DFT results

Calculations on silver chromium aluminum sulfide (AgCr4AlS8) (F-43m, cubic) with r²SCAN (remark: not the ground state) yield a calculated max. energy gap near EF of 1.188 eV and a calculated energy of the lowest unoccupied state relative to the highest occupied state of 1.188 eV.